compound, symmetry, theory, remark, mean atomic volume [Å^3/atom]
CdZnGe4O10, Amm2, DFT-LDA, doubtful: it relaxed to a cell whose proportions differ from the given one's by over 8%, 11